First-principles data

Compound & System & Functional & Remark & lg of the substrate-to-substrate uptake rate ratio, W(110) divided by Si$_{3}$N$_{4}$, T = 150 °C & lg of the substrate-to-substrate uptake rate ratio, W(110) divided by Si$_{3}$N$_{4}$, T = 250 °C & lg of the substrate-to-substrate uptake rate ratio, W(110) divided by Si$_{3}$N$_{4}$, T = 350 °C \\
\hline
bare W(110) versus amorphous Si$_{3}$N$_{4}$ with 4.3 NH$_{2}$ and 4.3 NH per nm² & initial uptake of bis(cyclopentadienyl)dimethylhafnium after the inhibitor butanal (100 Pa; a layer with a one-molecule gap in each cell wherever it stays), P$_{prec}$ = 10 Pa & transition-state theory on r2SCAN+rVV10 (no better than guessing on published processes) & this method missed its lab check on sticking probabilities; first steps on ideal surfaces, not a film's selectivity; one patch of a glass that a learned potential made; the slab has a lower form; this approach missed its lab check on selectivity; uptake on W(110) is rough & 5.4 & 4.5 & 4.0 \\